Calculated properties

hydroxylated (101) surface of α-cristobalite SiO2, 4.9 OH nm⁻², all single silanols, reaction O-Sn(NMe2)3* + H → O-Sn(NMe2)2(NMeCH2)* + H2 (hydrogen abstraction by a radical; following O-H* + Sn(NMe2)4 → O-Sn(NMe2)3* + HNMe2; the grafted Sn is bonded to one O of the surface), surface cell area 1.63 nm² by r2SCAN+rVV10 (remark: not checked against measurements) → reactant adsorption energy (negative if bound) -0.12 eV, reaction energy ΔE, separated reactants → separated products -0.67 eV, energy of reaction from isolated reactants to adsorbed products, before any product desorbs -0.70 eV, energy needed to release the adsorbed product into the gas phase 0.03 eV
Si(100)-(2×1) with a monolayer of hydrogen (one H on every dimerized Si), reaction Si-H* + SiMe3(NHSiMe3) → Si-SiMe3* + SiMe3(NH2) (ligand exchange on a hydrogen-ended surface), 1.18 nm² surface cell by r2SCAN+rVV10 (remark: not checked against measurements) → E_ads before reaction (negative = bound) -0.49 eV, overall reaction energy ΔE (isolated reactants → isolated products) 0.29 eV, E(adsorbed products before desorption) − E(separated reactants) -0.11 eV, energy change on desorption of the product molecule (adsorbed → gas) 0.40 eV
clean 2×1-reconstructed Si(001) with two top layers of Ge, reaction AsH3(g) → AsH2* + H* (dissociative adsorption) at the two atoms of one dimer (bare Ge and bare Ge), surface cell area 2.36 nm² by RPBE//r2SCAN+rVV10 (remark: not checked against measurements) → reactant adsorption energy (negative if bound) -0.18 eV, reaction energy relative to the separated reactants -0.95 eV